First-principles data

compound & space group & system & method & remark & result \\
\hline
potassium tantalum telluride (K$_{3}$TaTe$_{4}$) & Pnma & - & r2SCAN+rVV10 & - & particle elongation (Gibbs–Wulff construction) 1.07; ECS flatness 1.02; Wulff area fraction of the main facet family 30 %; Wulff-shape surface energy Σγ_hkl A$_{hkl}$/ΣA_hkl 0.25 J m⁻²; E$_{form}$ (5 nm NP) -0.867 eV per atom; ECS sphericity 0.95 \\
GeHf$_{3}$O$_{8}$ & I$\bar{4}$2m & - & r2SCAN & - & ΔE$_{f}$ -3.30 eV per atom \\
magnesium tungsten oxide (Mg$_{2}$WO$_{6}$) & C2/c & - & r2SCAN+U & the magnetic order is undecided & magnetization M 0.00 μ_B/atom \\
Sr7Ag24BeF48 & Cm & - & r2SCAN & - & calculated band gap 0.19 eV \\
Li6Be2O5 & P-1 & - & G0W0 from r2SCAN & - & minimum direct band gap E$_{g}$ (G0W0 on r2SCAN) 8.43 eV; E$_{g}$,dir − E$_{g}$ (G0W0 on r2SCAN) 0.05 eV \\
Zr8Al4C7S5 & P3m1 & - & r2SCAN & - & magnetization M 0.00 μ_B/atom \\
Ag$_{2}$CdS$_{2}$Se$_{2}$Sn(100) surface & P2$_{1}$ & - & the study of adsorption in HSE06+D4 (starting from r2SCAN+rVV10's structures) & - & HSE06+D4 adsorption energy of oxygen 2.28 eV; HSE06+D4 adsorption energy of sulfur -0.01 eV; HSE06+D4 adsorption energy difference (O minus S) 2.29 eV \\
magnesium hafnium tin iodide (Mg$_{2}$HfSn$_{3}$I$_{14}$) & P1 & indium substituting for tin & the study of a defect (r2SCAN+rVV10, against HSE06's band edges) & - & dopant defect formation energy with E$_{F}$ at the centre of the gap 0.44 eV \\